Calculated properties

| Compound | Functional | Remark | Static dielectric constant |
|---|---|---|---|
| a-La0.63Si0.28Hf0.09O1.685 | r2SCAN | a learned potential made the glass | 17.014 |
| a-Zr0.6La0.4O1.8 | r2SCAN | a learned potential made the glass | 24.810 |
| a-Si0.57Al0.38B0.05O1.785 | r2SCAN | a learned potential made the glass | 4.746 |
| a-Zr0.84La0.16O1.92 | r2SCAN | a learned potential made the glass | 22.890 |
| amorphous Al56Hf34Ti10 oxide | r2SCAN | a learned potential made the glass | 15.024 |
| a-Zr0.74Al0.18Si0.08O1.91 | r2SCAN | a learned potential made the glass | 20.311 |
| a-In0.62Ge0.18Sn0.13Zn0.07O1.62 | r2SCAN | a learned potential made the glass | 14.870 |
| a-Zr0.57Ta0.27Al0.16O2.055 | r2SCAN | a learned potential made the glass | 19.512 |
| a-Al0.91Si0.09O1.545 | r2SCAN | a learned potential made the glass | 9.140 |
| amorphous Hf52Mg48 oxide | r2SCAN | a learned potential made the glass | 16.095 |
| a-Hf0.45Al0.33La0.22O1.725 | r2SCAN | a learned potential made the glass | 18.007 |
| a-Hf0.92Sr0.08O1.92 | r2SCAN | a learned potential made the glass | 17.808 |
| a-Ti0.47Si0.27Hf0.26O2 | r2SCAN | a learned potential made the glass | 13.672 |
| amorphous Si78Y22 oxynitride with 73% N | r2SCAN | a learned potential made the glass | 11.376 |
| amorphous Zr61Ti20La12Hf7 oxide | r2SCAN | a learned potential made the glass | 24.999 |
| a-Si–C–N–H (43 at.% Si, 9 at.% C, 27 at.% N and 21 at.% H, mass density 2.401 g cm⁻³) | r2SCAN | a learned potential made the glass | 9.276 |